Relaxed structures from a DFT study of interstitial Ta at the Frank partial of vacancy type in Si (Fd-3m)

They can include metastable forms and reference structures, such as a clean host or a free molecule. Learned potentials proposed many of the starting structures, and made any amorphous part.

The defect in the dipole's cell (Si616Ta, charge +1), relaxed in r2SCAN:
617
Lattice="21.269 -20.057 -2.2998 19.0102 20.057 1.6686 0 0 15.3992" pbc="T T T"
Si 34.036 -6.047 -0.584
Si 34.045 -3.644 -0.614
Si 36.28 -2.781 -0.617
Si 31.877 -7.094 -0.527
Si 27.425 -6.905 -0.452
Si 29.588 -3.499 -0.502
Si 22.992 -13.4 -0.358
Si 23.012 -11.053 -0.362
Si 29.718 -10.62 -0.435
Si 25.238 -10.204 -0.392
Si 25.246 -7.857 -0.391
Si 20.733 -7.299 -0.353
Si 27.465 -4.556 -0.406
Si 18.6 -1.133 -0.373
Si 18.44 -17.274 -0.334
Si 20.712 -16.527 -0.343
Si 20.738 -14.179 -0.337
Si 16.189 -13.314 -0.301
Si 16.199 -10.952 -0.293
Si 18.481 -10.338 -0.327
Si 18.493 -8.02 -0.335
Si 14.019 -6.874 -0.293
Si 20.719 -4.992 -0.35
Si 14.036 -4.541 -0.33
Si 16.342 -4.166 -0.344
Si 22.918 -4.214 -0.341
Si 22.762 -1.933 -0.301
Si 11.761 -9.703 -0.194
Si 11.729 -7.317 -0.163
Si 24.879 -1.13 -0.186
Si 24.919 1.14 -0.164
Si 7.357 -6.05 -0.085
Si 27.23 1.324 -0.054
Si 7.391 -3.633 -0.043
Si 9.661 -2.884 -0.048
Si 2.817 -0.383 0.045
Si 7.311 0.436 0.131
Si 9.547 -0.35 0.242
Si 30.751 0.353 1.065
Si 32.987 -0.416 1.199
Si 32.934 -2.855 1.316
Si 13.184 -1.366 1.274
Si 39.7 -0.379 1.309
Si 37.454 0.399 1.287
Si 30.732 -6.365 1.398
Si 30.788 -3.942 1.428
Si 15.463 -1.136 1.43
Si 30.631 2.917 1.36
Si 32.896 3.671 1.368
Si 32.924 6.09 1.408
Si 26.37 -13.268 1.541
Si 26.393 -10.893 1.53
Si 28.573 -9.893 1.488
Si 28.602 -7.501 1.482
Si 24.115 -7.154 1.546
Si 26.31 -3.889 1.539
Si 15.434 1.128 1.527
Si 28.557 7.375 1.488
Si 28.522 9.758 1.519
Si 21.861 -17.289 1.58
Si 24.12 -16.494 1.572
Si 17.319 -14.12 1.617
Si 24.14 -14.132 1.565
Si 19.596 -13.424 1.592
Si 19.62 -11.085 1.593
Si 21.873 -10.323 1.568
Si 15.109 -10.09 1.639
Si 21.889 -7.99 1.568
Si 15.105 -7.746 1.626
Si 17.395 -7.24 1.593
Si 17.416 -4.942 1.582
Si 24.119 -4.826 1.563
Si 19.634 -4.224 1.579
Si 12.966 -3.651 1.594
Si 19.615 -1.919 1.56
Si 21.759 -1.147 1.62
Si 17.541 1.951 1.599
Si 23.96 4.186 1.642
Si 26.266 4.554 1.614
Si 26.275 6.896 1.593
Si 21.788 8.039 1.647
Si 21.801 10.358 1.646
Si 24.081 10.983 1.61
Si 24.093 13.345 1.623
Si 12.835 -10.639 1.711
Si 26.104 -1.597 1.717
Si 21.735 1.154 1.653
Si 23.889 1.912 1.737
Si 17.361 4.229 1.675
Si 12.776 4.416 1.738
Si 19.561 5.008 1.662
Si 19.549 7.314 1.671
Si 14.992 7.806 1.713
Si 15.023 10.166 1.717
Si 17.25 11.043 1.685
Si 17.278 13.396 1.686
Si 19.534 14.187 1.663
Si 19.562 16.537 1.671
Si 21.835 17.291 1.662
Si 8.412 -6.99 1.824
Si 10.657 -6.363 1.786
Si 10.662 -3.946 1.835
Si 12.805 6.793 1.755
Si 10.572 10.566 1.784
Si 3.974 -3.551 1.911
Si 6.245 -2.801 1.899
Si 3.994 2.796 1.947
Si 10.695 3.141 1.933
Si 6.231 3.651 1.938
Si 6.241 6.043 1.914
Si 8.421 7.037 1.884
Si 6.194 -0.39 2.031
Si 27.716 0.111 1.983
Si 3.956 0.404 1.983
Si 10.566 0.677 2.223
Si 29.733 -0.683 2.943
Si 12.607 -0.118 3.14
Si 36.283 -2.786 3.237
Si 36.316 -0.391 3.202
Si 34.082 0.412 3.16
Si 31.868 -7.081 3.321
Si 34.035 -6.051 3.27
Si 34.051 -3.653 3.252
Si 29.58 -3.145 3.278
Si 34.032 2.828 3.277
Si 36.303 3.573 3.266
Si 29.628 3.977 3.328
Si 31.87 7.03 3.349
Si 29.714 -10.606 3.408
Si 27.476 -6.812 3.426
Si 27.509 -4.436 3.441
Si 16.462 -1.899 3.374
Si 14.223 1.584 3.445
Si 29.627 6.4 3.381
Si 18.438 -17.275 3.516
Si 20.712 -16.524 3.507
Si 20.741 -14.174 3.512
Si 22.997 -13.389 3.492
Si 16.185 -13.319 3.549
Si 23.025 -11.037 3.488
Si 18.479 -10.341 3.523
Si 25.254 -10.17 3.46
Si 18.493 -8.023 3.515
Si 25.286 -7.812 3.462
Si 20.731 -7.301 3.496
Si 20.726 -4.995 3.499
Si 14.036 -4.543 3.52
Si 16.342 -4.167 3.506
Si 22.926 -4.221 3.493
Si 22.761 -1.94 3.547
Si 18.606 -1.135 3.477
Si 18.562 1.165 3.518
Si 25.182 7.77 3.523
Si 25.175 10.117 3.522
Si 27.445 10.68 3.46
Si 16.197 -10.956 3.556
Si 14.018 -6.876 3.556
Si 24.871 -1.123 3.621
Si 20.708 1.936 3.57
Si 27.326 3.675 3.55
Si 13.976 3.869 3.638
Si 20.659 4.242 3.579
Si 16.164 4.822 3.61
Si 22.877 4.958 3.569
Si 16.16 7.149 3.629
Si 22.894 7.257 3.565
Si 18.385 7.998 3.601
Si 18.402 10.33 3.605
Si 13.882 10.885 3.648
Si 20.656 11.1 3.576
Si 13.908 13.265 3.64
Si 20.68 13.439 3.582
Si 16.134 14.138 3.615
Si 22.957 14.144 3.556
Si 16.153 16.502 3.608
Si 18.411 17.301 3.599
Si 11.76 -9.708 3.653
Si 11.728 -7.321 3.685
Si 24.85 1.145 3.699
Si 11.672 7.478 3.698
Si 11.711 9.864 3.701
Si 7.356 -6.046 3.763
Si 7.39 -3.631 3.806
Si 9.661 -2.883 3.802
Si 27.128 1.381 3.842
Si 9.564 6.311 3.807
Si 2.816 -0.383 3.896
Si 0.568 0.392 3.875
Si 7.367 2.87 3.866
Si 9.551 3.883 3.854
Si 7.311 0.435 3.983
Si 9.549 -0.349 4.093
Si 30.732 0.366 4.943
Si 13.184 -1.365 5.121
Si 32.964 -0.422 5.057
Si 37.449 0.397 5.142
Si 30.719 -6.328 5.236
Si 30.739 -3.894 5.198
Si 32.912 -2.86 5.17
Si 39.697 -0.379 5.161
Si 30.619 2.912 5.218
Si 32.888 3.661 5.218
Si 28.578 -9.89 5.34
Si 28.617 -7.502 5.337
Si 15.462 -1.137 5.275
Si 32.92 6.081 5.257
Si 28.556 7.356 5.33
Si 21.863 -17.288 5.429
Si 24.121 -16.492 5.421
Si 24.143 -14.13 5.413
Si 19.596 -13.422 5.441
Si 26.371 -13.263 5.39
Si 19.622 -11.083 5.442
Si 26.398 -10.887 5.379
Si 21.876 -10.318 5.416
Si 21.895 -7.985 5.414
Si 17.395 -7.24 5.442
Si 24.122 -7.141 5.391
Si 17.419 -4.942 5.431
Si 24.124 -4.814 5.406
Si 19.638 -4.226 5.427
Si 26.311 -3.86 5.381
Si 12.966 -3.651 5.443
Si 19.618 -1.921 5.412
Si 15.439 1.128 5.367
Si 17.546 1.951 5.436
Si 26.266 6.911 5.445
Si 28.523 9.746 5.364
Si 17.318 -14.12 5.466
Si 15.108 -10.09 5.488
Si 15.105 -7.746 5.475
Si 21.761 -1.15 5.47
Si 21.702 1.15 5.511
Si 17.362 4.23 5.522
Si 23.95 4.184 5.496
Si 26.251 4.577 5.469
Si 19.562 5.008 5.507
Si 19.55 7.314 5.518
Si 21.788 8.04 5.492
Si 21.801 10.359 5.493
Si 17.251 11.044 5.537
Si 24.081 10.983 5.454
Si 24.093 13.344 5.47
Si 17.277 13.396 5.537
Si 19.533 14.187 5.514
Si 19.56 16.537 5.522
Si 21.834 17.291 5.512
Si 12.835 -10.638 5.56
Si 10.657 -6.362 5.634
Si 26.079 -1.57 5.551
Si 23.845 1.911 5.602
Si 12.778 4.416 5.591
Si 12.806 6.792 5.61
Si 14.993 7.807 5.564
Si 15.023 10.168 5.569
Si 10.569 10.577 5.631
Si 8.412 -6.988 5.669
Si 10.662 -3.946 5.684
Si 6.245 -2.802 5.749
Si 8.419 7.046 5.73
Si 3.974 -3.553 5.761
Si 27.69 0.14 5.839
Si 3.955 0.405 5.833
Si 3.995 2.797 5.797
Si 10.696 3.141 5.785
Si 6.232 3.654 5.787
Si 6.242 6.047 5.763
Si 6.193 -0.39 5.882
Si 10.57 0.677 6.075
Si 29.702 -0.662 6.824
Si 12.614 -0.117 6.99
Si 34.065 0.413 7.013
Si 34.032 -6.045 7.124
Si 34.043 -3.649 7.1
Si 29.575 -3.125 7.098
Si 36.277 -2.784 7.088
Si 36.304 -0.389 7.056
Si 34.028 2.828 7.128
Si 36.3 3.573 7.115
Si 31.856 -7.053 7.164
Si 16.456 -1.898 7.222
Si 29.624 3.978 7.186
Si 29.626 6.403 7.232
Si 31.868 7.031 7.197
Si 22.999 -13.386 7.34
Si 23.028 -11.034 7.335
Si 29.714 -10.603 7.26
Si 25.256 -10.165 7.308
Si 25.289 -7.806 7.306
Si 20.736 -7.298 7.343
Si 27.478 -6.802 7.27
Si 20.732 -4.992 7.348
Si 27.514 -4.425 7.277
Si 22.935 -4.217 7.341
Si 18.598 -1.133 7.322
Si 14.236 1.581 7.293
Si 27.444 10.684 7.301
Si 18.441 -17.271 7.364
Si 20.715 -16.522 7.355
Si 20.744 -14.172 7.36
Si 16.186 -13.315 7.398
Si 16.198 -10.953 7.405
Si 18.481 -10.338 7.371
Si 18.496 -8.02 7.363
Si 14.018 -6.873 7.404
Si 14.036 -4.541 7.369
Si 16.342 -4.166 7.353
Si 22.767 -1.937 7.401
Si 18.538 1.166 7.369
Si 20.676 1.941 7.419
Si 27.316 3.703 7.398
Si 20.653 4.247 7.428
Si 22.87 4.966 7.418
Si 22.888 7.264 7.414
Si 25.174 7.786 7.373
Si 25.171 10.127 7.371
Si 20.657 11.098 7.426
Si 20.681 13.437 7.433
Si 22.958 14.141 7.405
Si 11.76 -9.701 7.5
Si 11.729 -7.316 7.533
Si 24.879 -1.119 7.475
Si 13.981 3.864 7.487
Si 16.167 4.82 7.459
Si 16.163 7.148 7.479
Si 11.669 7.485 7.548
Si 18.389 7.996 7.45
Si 18.404 10.329 7.455
Si 13.881 10.886 7.501
Si 13.905 13.264 7.495
Si 16.132 14.138 7.467
Si 16.153 16.502 7.463
Si 18.411 17.301 7.451
Si 7.357 -6.05 7.613
Si 24.826 1.149 7.553
Si 11.705 9.874 7.551
Si 7.391 -3.633 7.656
Si 9.661 -2.885 7.651
Si 2.814 -0.383 7.747
Si 0.566 0.392 7.726
Si 27.095 1.417 7.682
Si 7.368 2.871 7.715
Si 9.549 3.888 7.702
Si 9.561 6.319 7.655
Si 7.313 0.436 7.831
Si 9.549 -0.351 7.941
Si 32.946 -0.407 8.922
Si 30.688 0.33 8.858
Si 30.754 -3.876 9.01
Si 32.925 -2.842 9.03
Si 13.186 -1.364 8.973
Si 39.692 -0.378 9.012
Si 37.442 0.4 8.993
Si 30.712 -6.322 9.097
Si 15.464 -1.137 9.129
Si 30.614 2.909 9.079
Si 32.883 3.666 9.067
Si 32.919 6.087 9.106
Si 26.37 -13.264 9.239
Si 26.394 -10.888 9.228
Si 28.573 -9.888 9.191
Si 28.605 -7.494 9.19
Si 24.127 -7.139 9.238
Si 26.337 -3.855 9.229
Si 15.439 1.127 9.227
Si 28.55 7.386 9.167
Si 28.52 9.765 9.208
Si 21.862 -17.287 9.278
Si 24.121 -16.493 9.27
Si 17.325 -14.11 9.314
Si 24.141 -14.13 9.262
Si 19.602 -13.417 9.289
Si 19.626 -11.077 9.29
Si 21.88 -10.315 9.264
Si 15.114 -10.08 9.336
Si 21.899 -7.981 9.262
Si 15.107 -7.739 9.323
Si 17.397 -7.235 9.289
Si 17.418 -4.939 9.279
Si 24.141 -4.81 9.254
Si 19.637 -4.223 9.272
Si 12.967 -3.651 9.292
Si 19.607 -1.918 9.258
Si 21.747 -1.142 9.309
Si 17.547 1.951 9.298
Si 23.945 4.198 9.345
Si 26.244 4.605 9.314
Si 26.262 6.932 9.292
Si 21.789 8.039 9.347
Si 21.801 10.358 9.345
Si 24.081 10.982 9.309
Si 24.094 13.344 9.322
Si 12.839 -10.625 9.407
Si 26.125 -1.56 9.39
Si 21.675 1.158 9.355
Si 23.809 1.928 9.44
Si 17.362 4.229 9.374
Si 12.779 4.412 9.436
Si 19.561 5.007 9.361
Si 19.55 7.314 9.371
Si 14.994 7.806 9.413
Si 15.024 10.168 9.419
Si 17.252 11.043 9.386
Si 17.277 13.396 9.387
Si 19.533 14.187 9.363
Si 19.561 16.537 9.373
Si 21.834 17.291 9.362
Si 8.413 -6.99 9.522
Si 10.658 -6.363 9.485
Si 10.662 -3.946 9.534
Si 12.808 6.788 9.454
Si 10.563 10.595 9.48
Si 3.976 -3.552 9.611
Si 6.246 -2.803 9.598
Si 3.996 2.798 9.646
Si 10.697 3.139 9.631
Si 6.232 3.655 9.636
Si 6.242 6.049 9.612
Si 8.42 7.049 9.582
Si 6.195 -0.391 9.729
Si 27.692 0.203 9.655
Si 3.958 0.405 9.681
Si 10.568 0.675 9.923
Si 29.634 -0.524 10.844
Si 12.61 -0.118 10.841
Si 36.276 -2.781 10.939
Si 36.3 -0.386 10.911
Si 34.062 0.427 10.872
Si 31.869 -7.086 10.998
Si 34.03 -6.041 10.978
Si 34.039 -3.636 10.963
Si 29.623 -3.285 10.981
Si 34.038 2.85 10.974
Si 36.31 3.582 10.962
Si 29.621 4.052 11.007
Si 31.873 7.049 11.043
Si 29.718 -10.62 11.1
Si 27.454 -6.865 11.147
Si 27.499 -4.505 11.131
Si 16.46 -1.898 11.076
Si 14.228 1.582 11.146
Si 29.62 6.449 11.065
Si 18.441 -17.271 11.213
Si 20.714 -16.524 11.205
Si 20.74 -14.174 11.21
Si 22.995 -13.393 11.191
Si 16.216 -13.278 11.247
Si 23.019 -11.043 11.186
Si 18.494 -10.322 11.22
Si 25.247 -10.186 11.16
Si 18.501 -8.008 11.211
Si 25.266 -7.832 11.16
Si 20.738 -7.291 11.189
Si 20.727 -4.987 11.195
Si 14.037 -4.541 11.219
Si 16.343 -4.166 11.204
Si 22.927 -4.208 11.172
Si 22.748 -1.929 11.239
Si 18.602 -1.133 11.178
Si 18.551 1.167 11.23
Si 27.316 3.75 11.241
Si 25.178 7.78 11.234
Si 25.173 10.124 11.227
Si 27.445 10.682 11.156
Si 16.216 -10.926 11.254
Si 14.02 -6.874 11.255
Si 24.861 -1.117 11.273
Si 20.693 1.94 11.289
Si 13.978 3.866 11.338
Si 20.654 4.245 11.283
Si 16.166 4.82 11.31
Si 22.872 4.963 11.276
Si 16.162 7.147 11.329
Si 22.891 7.262 11.27
Si 18.387 7.996 11.301
Si 18.404 10.328 11.305
Si 20.657 11.098 11.276
Si 13.904 13.268 11.346
Si 20.681 13.437 11.282
Si 16.132 14.139 11.317
Si 22.958 14.142 11.256
Si 16.151 16.503 11.312
Si 18.409 17.301 11.301
Si 11.761 -9.703 11.353
Si 11.729 -7.317 11.385
Si 24.781 1.155 11.385
Si 11.671 7.479 11.389
Si 11.71 9.867 11.386
Si 13.881 10.888 11.351
Si 7.358 -6.049 11.464
Si 7.391 -3.633 11.506
Si 9.661 -2.884 11.501
Si 27.035 1.475 11.459
Si 9.551 3.882 11.549
Si 9.565 6.311 11.5
Si 2.818 -0.383 11.593
Si 0.571 0.393 11.571
Si 7.368 2.869 11.563
Si 7.312 0.435 11.68
Si 9.548 -0.35 11.791
Si 30.737 0.726 12.616
Si 13.183 -1.365 12.823
Si 32.903 -0.353 12.776
Si 37.457 0.401 12.835
Si 30.731 -6.431 12.942
Si 30.808 -4.046 12.913
Si 32.888 -2.826 12.876
Si 39.702 -0.379 12.856
Si 30.682 3.132 12.908
Si 32.952 3.757 12.913
Si 28.578 -9.935 13.038
Si 28.611 -7.562 13.037
Ta 28.542 -2.315 13.02
Si 15.461 -1.137 12.979
Si 32.959 6.147 12.955
Si 28.554 7.374 13.031
Si 21.86 -17.29 13.128
Si 24.119 -16.497 13.12
Si 24.138 -14.137 13.112
Si 19.601 -13.418 13.141
Si 26.368 -13.278 13.088
Si 19.623 -11.078 13.141
Si 26.389 -10.908 13.077
Si 21.877 -10.318 13.116
Si 21.883 -7.983 13.113
Si 17.4 -7.235 13.141
Si 24.113 -7.151 13.09
Si 17.419 -4.938 13.13
Si 24.072 -4.815 13.11
Si 19.639 -4.221 13.124
Si 26.285 -3.905 13.066
Si 12.966 -3.651 13.143
Si 19.616 -1.916 13.112
Si 15.436 1.128 13.076
Si 17.543 1.951 13.149
Si 28.522 9.757 13.064
Si 17.325 -14.11 13.165
Si 15.115 -10.08 13.189
Si 15.109 -7.738 13.175
Si 26.006 -1.544 13.242
Si 21.76 -1.143 13.169
Si 21.705 1.156 13.228
Si 17.361 4.229 13.225
Si 23.954 4.185 13.199
Si 26.255 4.583 13.186
Si 19.561 5.008 13.212
Si 26.268 6.917 13.156
Si 19.55 7.314 13.221
Si 21.788 8.041 13.198
Si 21.801 10.359 13.196
Si 17.251 11.043 13.236
Si 24.082 10.983 13.161
Si 24.094 13.344 13.172
Si 17.279 13.396 13.236
Si 19.534 14.186 13.213
Si 19.562 16.537 13.22
Si 21.835 17.291 13.211
Si 12.841 -10.625 13.262
Si 10.658 -6.363 13.335
Si 27.718 0.182 13.332
Si 23.853 1.911 13.323
Si 12.777 4.416 13.287
Si 12.805 6.793 13.304
Si 14.993 7.805 13.262
Si 15.024 10.165 13.267
Si 10.57 10.57 13.316
Si 8.413 -6.99 13.372
Si 10.662 -3.946 13.385
Si 6.246 -2.803 13.449
Si 8.421 7.037 13.425
Si 3.975 -3.552 13.46
Si 3.957 0.404 13.531
Si 3.995 2.796 13.495
Si 10.695 3.14 13.482
Si 6.231 3.651 13.485
Si 6.241 6.043 13.459
Si 6.194 -0.391 13.58
Si 10.567 0.676 13.774
Si 29.804 -0.496 14.343
Si 36.319 -0.386 14.747
Si 12.609 -0.118 14.691
Si 34.089 0.431 14.698
Si 34.039 2.851 14.824
Si 36.31 3.581 14.815
Si 16.458 -1.898 14.924
Si 29.64 4.037 14.896
Si 29.628 6.439 14.942
Si 31.878 7.048 14.9
Si 14.227 1.583 14.996
Si 27.446 10.681 15.008
Si 18.547 1.166 15.078
Si 20.688 1.939 15.139
Si 27.346 3.652 15.086
Si 20.656 4.245 15.132
Si 22.875 4.961 15.122
Si 22.891 7.261 15.118
Si 25.178 7.779 15.085
Si 25.174 10.123 15.078
Si 20.657 11.099 15.127
Si 20.681 13.438 15.132
Si 22.958 14.142 15.106
Si 18.413 17.301 15.149
Si 13.977 3.867 15.187
Si 16.165 4.82 15.16
Si 16.161 7.147 15.179
Si 11.669 7.483 15.242
Si 18.387 7.996 15.151
Si 11.706 9.871 15.241
Si 18.403 10.329 15.155
Si 13.881 10.883 15.198
Si 13.908 13.261 15.191
Si 16.134 14.139 15.164
Si 16.155 16.503 15.159
Si 0.57 0.391 15.422
Si 7.367 2.87 15.414
Si 9.55 3.885 15.401
Si 9.562 6.314 15.353
